r2SCAN gives a (01-18) slab of HgRh₄Y₃ in R-3m a vacuum work function of 3.7 eV.

r2SCAN gives a (0001) slab of Ni₂CaLiGe₂ in P-3m1 (spin-paired calculation) a vacuum work function of 2.2 eV.

r2SCAN predicts that a (101) slab of Sc₅S₇ in C2/m has a vacuum work function of 4.4 eV.

r2SCAN predicts that a (211) slab of Cr3Si-type HgTi₃ has a vacuum work function of 3.8 eV.

r²SCAN+D4 gives the (01-15) surface of Y2Cu2Se in R-3m a vacuum work function of 3.4 eV.

r2SCAN gives a (10-10) slab of ThSi₂ in P6/mmm a vacuum work function of 4.4 eV.

r2SCAN predicts that a (121) slab of NiNb₂Si₂ in Immm (spin-paired calculation) has a vacuum work function of 4.4 eV.

r2SCAN gives a (20-1) slab of Ta₃HfN₆ in P2₁/m a vacuum work function of 4.0 eV.

r2SCAN predicts that a (10-1) slab of Sc₆AsS₃ in C2/m has a vacuum work function of 3.2 eV.

r2SCAN predicts that a (110) slab of InPd₂As in P2₁/c has a vacuum work function of 4.7 eV.

r2SCAN gives a (0001) slab of TaGdB₄ in P6/mmm a vacuum work function of 3.4 eV.

r2SCAN predicts that a (01-18) slab of Co₄Ti₃Mg in R-3m has a vacuum work function of 4.3 eV.

r²SCAN+rVV10 predicts that the (11-3) surface of Hg8In in C2/m has a vacuum work function of 4.4 eV.

r2SCAN predicts that a (121) slab of NiFe₂B in Pnma has a vacuum work function of 4.5 eV.

r²SCAN+rVV10 gives a (01-11) slab of SbTe₂ in P-3m1 a vacuum work function of 4.7 eV.

r2SCAN predicts that a (001) slab of GaCo₅Mn₄ in P4/mmm has a vacuum work function of 4.4 eV.

r2SCAN predicts that a (11-2) slab of Nb₅HfC₄ in C2/m has a vacuum work function of 3.8 eV.

PBEsol gives a (105) slab of Rh₂SrP₂ in I4/mmm a vacuum work function of 3.4 eV.

r2SCAN gives a (10-1) slab of Cu₂La₃ in C2/m a vacuum work function of 2.6 eV.

r2SCAN gives the (11-20) surface of IrAl3 in P63/mmc a vacuum work function of 4.6 eV.

r2SCAN gives a (013) slab of Ni₂SrP₄ in Fddd (spin-paired calculation) a vacuum work function of 4.1 eV.

r2SCAN predicts that the (311) surface of Fe2MoAl in Fm-3m has a vacuum work function of 4.1 eV.

r2SCAN gives a (112) slab of Au₂Mn in I4/mmm a vacuum work function of 4.3 eV.

r²SCAN+rVV10 gives a (10-14) slab of MoAg₂Cl₆ in R-3 a vacuum work function of 6.4 eV.